r2SCAN run on Sr₂CaF₆ [Immm, #71] finished: ρ_calc = 3.99 g/cm^3, energy above the convex hull of competing phases = 12 meV per atom, cohesive energy (E_coh) = 5.45 eV per atom
r2SCAN run on BaMg3TiN4 [P-1] finished: E_f = -1.2 eV per atom
r2SCAN run on Cs2ZrF6 [P-3m1] finished: G-modulus = 12 GPa, Young's modulus (Y) = 32 GPa
r2SCAN run on ScPdGa(210) surface [Pnma, #62] finished: work function φ = 3.8 eV
derived from the RPA on the volume (on r2SCAN's orbitals) run on ThPt₂ [I4/mmm, #139] finished: thorium mass per unit volume (RPA) = 6.14 g/cm^3
r2SCAN run on Ti₄NbC₄ [I4/m, #87] finished: ρ_calc = 5.34 g/cm^3, energy above the convex hull of competing phases = 41 meV per atom, cohesive energy (E_coh) = 7.06 eV per atom, DOS at the Fermi level = 0.42 per eV per atom
r2SCAN run on MgIn₂SnN₄ [I4̄2m, #121] finished: mean atomic volume = 15 Å³/atom
r2SCAN+rVV10 run on BeFeTe₂ [P4̄m2, #115] finished: net spin moment = 0.0 μ_B/atom
r2SCAN run on Ca3Ni2H9 [P-3m1] finished: net spin moment = 0.0 μ_B/atom
r2SCAN run on Y₄Ni₃Zn [Pmm2, #25] finished: ρ_calc = 5.96 g/cm^3, energy above the convex hull of competing phases = 16 meV per atom, cohesive energy (E_coh) = 4.35 eV per atom, DOS at the Fermi level = 0.68 per eV per atom
r2SCAN run on Zr2NiGe [P21/m] finished: B_0 = 140 GPa
r2SCAN run on Mn₂CoB₂ [Cmmm, #65] finished: mean atomic volume = 9 Å³/atom
r2SCAN run on Fe₃Ru [P6̄m2, #187], non-spin-polarized finished: E_f = 0.6 eV per atom
r2SCAN+rVV10 run on Ca₃(AsO₄)₂ [R3̄m, #166] finished: ρ_calc = 4.10 g/cm^3, energy above the convex hull of competing phases = 11 meV per atom, cohesive energy (E_coh) = 5.27 eV per atom [experimental value: Ca3(AsO4)2 (amorphous): density 3.62 g/cm³ (298 K)]
r2SCAN run on Ba3Zr2O7 [I4/mmm] finished: net spin moment = 0.0 μ_B/atom
r2SCAN+rVV10 run on Sr3Zr2O7 [I4/mmm] finished: mean atomic volume = 15 Å³/atom
r2SCAN run on Li4MgGe [P-3m1], (10-12) surface finished: work function φ = 3.0 eV
r2SCAN+rVV10 run on NaSbI₄ [P2/c, #13] finished: B_0 = 18 GPa
r2SCAN run on MAX-phase V₂GaN(101̄0) surface finished: E_surf = 1.6 J m⁻²
HSE06 run on chalcopyrite MgSnAs₂ finished: computed band-gap energy = 1.3 eV
r2SCAN run on MoCoP [Pnma, #62] finished: E_f = -0.6 eV per atom
derived from diffusion Monte Carlo on cohesion (with LDA's fixed nodes) and from the RPA on formation and cohesion (on r2SCAN's orbitals) run on Mg₂NCl [R3̄m, #166] finished: RPA underestimate of E_coh = 0.10 eV per atom
r2SCAN run on HfTaNb₁₄(110) surface [Cmmm, #65] finished: E_surf = 2.5 J m⁻²
r2SCAN run on LiAg₅Au₄ [P1̄, #2] finished: ρ_calc = 13.01 g/cm^3, energy above the convex hull of competing phases = 20 meV per atom, cohesive energy (E_coh) = 3.12 eV per atom, DOS at the Fermi level = 0.27 per eV per atom
r2SCAN+DMFT at 600 K, paramagnetic run on Sc₄TiN₅ [C2/m, #12], double counting: following, bands: r2scan, kelvin: 600 finished: charge gap of the paramagnetic DMFT solution = 0.0 eV, DMFT mass enhancement 1/Z = 1.06, Sommerfeld parameter γ per f.u. in dynamical mean-field theory (DMFT) = 4.0 mJ/(mol K²), local magnetic moment at long times in dynamical mean-field theory = 0.06 μ_B, instantaneous local moment from dynamical mean-field theory = 1.315 μ_B
diffusion Monte Carlo on cohesion (with LDA's fixed nodes, against r2SCAN) run on LiCaBO3 [Pbca] finished: DMC correction to the cohesive energy = -0.08 eV per atom
r2SCAN run on BaNiGe2 [Cmcm] finished: mean atomic volume = 22 Å³/atom
AFQMC on cohesion (against r2SCAN+rVV10) run on HgZnSeS [R3m, #160] finished: cohesive energy correction ΔE_coh from AFQMC = -0.13 eV per atom
r2SCAN run on ZnMn₃O₇ [R3̄, #148] finished: B_0 = 118 GPa
r2SCAN run on Sc₅ZrCo₄ [P4/mmm, #123] finished: B_0 = 90 GPa
r2SCAN run on C15 Laves phase TaV₂(100) surface finished: E_surf = 3.0 J m⁻²
a photovoltaic cell's simulation (drift-diffusion from r2SCAN and HSE06, with an input set by hand) run on La₃CuSnSe₇ [P6₃, #173], light: 520, lifetime: 1, gap: HSE06, bands: semilocal, shift: -0.53 (remark: with an input set by hand) finished: optical-to-electrical conversion efficiency under 520 nm laser irradiation = 41.7 %, open-circuit voltage under 520 nm laser illumination = 1.23 V, short-circuit responsivity under a 520 nm laser = 401 mA/W, fill factor under 520 nm laser illumination = 85 %